Calculated properties

PBEsol+DMFT run on Mn₄GaC₂As (P6̄m2), at p = 4.5 GPa finished: max. long-lived d moment (PM state) = 1.535 μ_B, largest instantaneous d-shell magnetic moment = 2.387 μ_B, QP mass enhancement = 3.574
PBEsol+DMFT run on MnOF (P4₁2₁2) (remark: not the ground state) finished: max. long-lived d moment (PM state) = 3.933 μ_B, largest instantaneous d-shell magnetic moment = 4.004 μ_B
PBEsol+DMFT run on LiVIrAl (F-43m) finished: max. long-lived d moment (PM state) = 0.102 μ_B, largest instantaneous d-shell magnetic moment = 1.888 μ_B, QP mass enhancement = 1.200
PBEsol+DMFT run on elpasolite Cs₂KCrF₆ finished: max. long-lived d moment (PM state) = 2.930 μ_B, largest instantaneous d-shell magnetic moment = 3.012 μ_B
PBEsol+DMFT run on PdPt₃Se₈ (R3̄), +0.8% (0001) biaxial strain finished: max. long-lived d moment (PM state) = 0.066 μ_B, largest instantaneous d-shell magnetic moment = 0.875 μ_B, QP mass enhancement = 1.016
PBEsol+DMFT run on Fe₂Rh₅Pd (I4/mmm) finished: max. long-lived d moment (PM state) = 2.664 μ_B, largest instantaneous d-shell magnetic moment = 2.893 μ_B
PBEsol+DMFT run on Hf₂MnOs₃ (R3̄m) finished: max. long-lived d moment (PM state) = 1.772 μ_B, largest instantaneous d-shell magnetic moment = 2.571 μ_B, QP mass enhancement = 2.282
PBEsol+DMFT run on MnFePtNi₅ (Amm2) finished: max. long-lived d moment (PM state) = 3.519 μ_B, largest instantaneous d-shell magnetic moment = 3.686 μ_B
PBEsol+DMFT run on CrPt (P4/mmm), uniaxial [001] strain of -3%, laterally clamped finished: max. long-lived d moment (PM state) = 1.747 μ_B, largest instantaneous d-shell magnetic moment = 2.651 μ_B, QP mass enhancement = 3.250
PBEsol+DMFT run on La₃Fe₂O₃P₂ (I4/mmm), [100]–[001] shear strain: +3% finished: max. long-lived d moment (PM state) = 0.232 μ_B, largest instantaneous d-shell magnetic moment = 1.569 μ_B, QP mass enhancement = 1.265
PBEsol+DMFT run on C₄Cl₃CoO₄Ge (R3), at p = 2 GPa finished: max. long-lived d moment (PM state) = 0.000 μ_B, largest instantaneous d-shell magnetic moment = 1.281 μ_B
PBEsol+DMFT run on FePd₆Ir (P4/mmm) finished: max. long-lived d moment (PM state) = 2.962 μ_B, largest instantaneous d-shell magnetic moment = 3.072 μ_B
PBEsol+DMFT run on La₂Mn₃ZnGe₄ (P4̄m2) finished: max. long-lived d moment (PM state) = 3.085 μ_B, largest instantaneous d-shell magnetic moment = 3.319 μ_B
PBEsol+DMFT run on CoPt₂Ni₉ (P3̄m1), +1% (0001) biaxial strain finished: max. long-lived d moment (PM state) = 1.625 μ_B, largest instantaneous d-shell magnetic moment = 1.890 μ_B, QP mass enhancement = 3.014
PBEsol+DMFT run on NbW2CrN2 (P4mm) finished: max. long-lived d moment (PM state) = 0.087 μ_B, largest instantaneous d-shell magnetic moment = 1.799 μ_B, QP mass enhancement = 1.077
PBEsol+DMFT run on Ba2LaRuO6 (R-3), -1.6% uniaxial strain along [1-100] finished: max. long-lived d moment (PM state) = 2.384 μ_B, largest instantaneous d-shell magnetic moment = 2.696 μ_B
PBEsol+DMFT run on cubic BaFeO3 (Pm-3m) finished: max. long-lived d moment (PM state) = 3.815 μ_B, largest instantaneous d-shell magnetic moment = 3.969 μ_B
PBEsol+DMFT run on MnFe₃Si₄ (R3), -1.6% (0001) biaxial strain finished: max. long-lived d moment (PM state) = 0.544 μ_B, largest instantaneous d-shell magnetic moment = 1.872 μ_B, QP mass enhancement = 1.467
PBEsol+DMFT run on La₂Ni₃MnPb₄ (P4̄m2) (remark: not the ground state) finished: max. long-lived d moment (PM state) = 3.638 μ_B, largest instantaneous d-shell magnetic moment = 3.754 μ_B
PBEsol+DMFT run on Mn₂NiIn₃ (P4/mmm) finished: max. long-lived d moment (PM state) = 3.213 μ_B, largest instantaneous d-shell magnetic moment = 3.420 μ_B
PBEsol+DMFT run on TiC (P63/mmc), at 6 GPa finished: max. long-lived d moment (PM state) = 0.051 μ_B, largest instantaneous d-shell magnetic moment = 1.467 μ_B, QP mass enhancement = 1.054
PBEsol+DMFT run on V2Ir5Mn (Amm2), on the lattice of Ta2Ir5Mn finished: max. long-lived d moment (PM state) = 2.931 μ_B, largest instantaneous d-shell magnetic moment = 3.296 μ_B
PBEsol+DMFT run on CoCu₂ (P3̄m1), -1.5% (0001) biaxial strain finished: max. long-lived d moment (PM state) = 0.846 μ_B, largest instantaneous d-shell magnetic moment = 1.598 μ_B, QP mass enhancement = 2.423
PBEsol+DMFT run on ZrCoGa5 (P4/mmm) finished: max. long-lived d moment (PM state) = 0.075 μ_B, largest instantaneous d-shell magnetic moment = 1.341 μ_B, QP mass enhancement = 1.087